First-principles data

calcite-type ScBO3, T = 600 K; r²SCAN; cutoff frequency for 50% of the phonon heat transport: 135 cm^-1; cutoff frequency for 90% of the phonon heat transport: 296 cm^-1
Ba2SrRuO6 (I4/m), at 300 K; r²SCAN; cutoff frequency for 50% of the phonon heat transport: 109 cm^-1; cutoff frequency for 90% of the phonon heat transport: 405 cm^-1
vacancy-ordered double perovskite Cs2ZrCl6, T = 300 K; r²SCAN+rVV10; cutoff frequency for 50% of the phonon heat transport: 26 cm^-1; cutoff frequency for 90% of the phonon heat transport: 76 cm^-1
YOF (Pbca, #61), T = 600 K; r²SCAN; cutoff frequency for 50% of the phonon heat transport: 75 cm^-1; cutoff frequency for 90% of the phonon heat transport: 249 cm^-1
PdSiSe3 (C2/m, #12), T = 600 K; r²SCAN+rVV10; cutoff frequency for 50% of the phonon heat transport: 57 cm^-1; cutoff frequency for 90% of the phonon heat transport: 127 cm^-1
TiAu4 (I4/m, #87), T = 300 K; r²SCAN; cutoff frequency for 50% of the phonon heat transport: 45 cm^-1; cutoff frequency for 90% of the phonon heat transport: 102 cm^-1
BiScTe3 (R3m, #160), T = 600 K; r²SCAN+rVV10; cutoff frequency for 50% of the phonon heat transport: 30 cm^-1; cutoff frequency for 90% of the phonon heat transport: 72 cm^-1
Ba2Y3Si2O8F5 (Pba2, #32), T = 300 K; r²SCAN; cutoff frequency for 50% of the phonon heat transport: 43 cm^-1; cutoff frequency for 90% of the phonon heat transport: 253 cm^-1
SrPdIrO6 (P-31c, #163), T = 300 K; r²SCAN; cutoff frequency for 50% of the phonon heat transport: 66 cm^-1; cutoff frequency for 90% of the phonon heat transport: 156 cm^-1
KLa2NbO6 (C2/m, #12), T = 300 K; r²SCAN; cutoff frequency for 50% of the phonon heat transport: 53 cm^-1; cutoff frequency for 90% of the phonon heat transport: 155 cm^-1
monoclinic Y2O3, T = 300 K; r²SCAN; cutoff frequency for 50% of the phonon heat transport: 64 cm^-1; cutoff frequency for 90% of the phonon heat transport: 213 cm^-1
Sr2ZnBiSb (Cmc21, #36), T = 300 K; r²SCAN+rVV10; cutoff frequency for 50% of the phonon heat transport: 29 cm^-1; cutoff frequency for 90% of the phonon heat transport: 95 cm^-1